DFT results

When rhombohedral Tl3SbS3 (No. 160) (+0.75% uniaxial strain along [11-20]) is calculated with HSE06@PBE, the calculated bandgap energy is 1.75 eV. In the lab, unstrained Tl3SbS3 (R3m) shows a band gap of 1.48 eV (direct).
When AgScF4 (R-3m) is calculated with rSCAN, the calculated bandgap energy is 2.88 eV.
We ran HSE06 hybrid DFT on CuAu-ordered In0.5Ga0.5Sb and found that its calculated bandgap energy is 0.15 eV. Experimentally, In0.5Ga0.5Sb (alloy, F-43m) has a band gap of 0.34 eV.
We ran DFT (PBEsol) on rhombohedral Y2PbZrO6 (No. 155) and found that its calculated bandgap energy is 1.93 eV.
We ran DFT (PBE) on orthorhombic ordered Ge0.5Si0.5O2 (No. 20) and found that its calculated bandgap energy is 4.24 eV.
We ran DFT (PBE) on orthorhombic ordered Hf0.5Ti0.5Ge (No. 38) (+1% biaxial strain in the (001) plane) and found that its calculated bandgap energy is 0.00 eV.
When thortveitite-type In2Ge2O7 (No. 12) (-0.8% uniaxial strain along [100]) is calculated with HSE06@PBE, the calculated bandgap energy is 3.50 eV. In experiments on unstrained In2Ge2O7 (C2/m), the band gap is 4.43 eV.
When orthorhombic ordered Zr0.5Ti0.5Si (No. 65) is calculated with WC, the calculated bandgap energy is 0.00 eV.
We ran DFT (PBE) on orthorhombic HfZrTiO6 (No. 44) and found that its calculated bandgap energy is 1.70 eV.
We ran HSE06+D4 on orthorhombic Ga3PAs2 (No. 44) and found that its calculated bandgap energy is 1.85 eV.
When hexagonal LaIr5 (No. 191) (on the lattice of LaNi5) is calculated with LAK, the calculated bandgap energy is 0.00 eV. Measurements on unstrained LaIr5 (D2d, P6/mmm) find a band gap of 0 eV (a metal, no gap).
We ran DFT (PBE) on zinc-blende CdSe (No. 216) and found that its calculated bandgap energy is 0.49 eV. Measurements on it find a band gap of 1.7 eV (zincblende, 300 K).